HSE06 on r²SCAN geometries predicts that an In atom (neighbours O at 2.02, 2.06, 2.12 and 2.13 Å; H at 2.06 Å; nearest metal Zn at 3.27 Å; 2.06 Å from the defect) at an O vacancy holding one H (charge 0; as H on metal; the missing O was bonded to 1 In, 1 Ga and 1 Zn; nearest metals Ga at 1.3 Å, Zn at 2.2 Å, In at 2.3 Å, In at 3.1 Å and Ga at 3.5 Å) in melt-quenched amorphous InGaZnO₄ (quench rate 270 K/ps) (remark: not checked against measurements; a learned potential made the glass; it may ionize in a larger cell; this method's Ga and In couplings were 30 to 70% too small in two measured radicals; the isotropic part lacks core polarization; this form is never the stable one in HSE06) has a ¹¹⁵In isotropic hyperfine coupling constant of 275 MHz, a ¹¹⁵In HFCC (smallest-magnitude principal component) of 258 MHz, a ¹¹⁵In HFCC (intermediate-magnitude principal component) of 260 MHz and a ¹¹⁵In A-tensor principal value (largest by absolute value) of 308 MHz.
r2SCAN gives an In atom (neighbours O at 2.13, 2.15, 2.17, 2.23, 2.32 and 2.36 Å; nearest metal Zn at 3.15 Å; 5.19 Å from the defect) at an O vacancy with one H 2.7 Å away (charge 0; as H on metal; the missing O was bonded to 1 In and 2 Zn; the metals nearest to the vacant site are In at 1.7 Å, Zn at 2.2 Å, Zn at 2.5 Å, Zn at 2.6 Å and Zn at 3.1 Å) in amorphous In-Zn oxide (In:Zn = 1:5) (remark: not checked against measurements; a learned potential made the glass; this method's Ga and In couplings were 30 to 70% too small in two measured radicals; the isotropic part lacks core polarization; this form is never the stable one in HSE06) a ¹¹⁵In isotropic hyperfine coupling constant of -19.7 MHz, a ¹¹⁵In HFCC (smallest-magnitude principal component) of -18.1 MHz, a ¹¹⁵In HFCC (intermediate-magnitude principal component) of -20.3 MHz and a ¹¹⁵In A-tensor principal value (largest by absolute value) of -20.6 MHz.
LAK on r²SCAN geometries predicts that an In atom (neighbours O at 2.10, 2.13, 2.17, 2.20 and 2.22 Å; nearest metal Zn at 2.99 Å; 2.16 Å from the defect) at an O vacancy with one H 2.7 Å away (charge 0; as H on metal; the missing O was bonded to 1 In and 3 Zn; the metals nearest to the vacant site are Zn at 1.9 Å, Zn at 2.0 Å, In at 2.2 Å, Zn at 2.2 Å and Zn at 3.1 Å) in a-InGaZnO (In:Ga:Zn = 5:1:6) (remark: not checked against measurements; a learned potential made the glass; it may ionize in a larger cell; the isotropic part lacks core polarization; this form is never the stable one in HSE06) has a ¹¹⁵In isotropic hyperfine coupling constant of 116 MHz, a ¹¹⁵In HFCC (smallest-magnitude principal component) of 110 MHz, a ¹¹⁵In HFCC (intermediate-magnitude principal component) of 111 MHz and a ¹¹⁵In A-tensor principal value (largest by absolute value) of 127 MHz.